First-principles data

With r²SCAN, we obtain for Ga₂GeO₅ (space group No. 63) (remark: without LO-TO splitting) a top optical phonon of 861 cm⁻¹.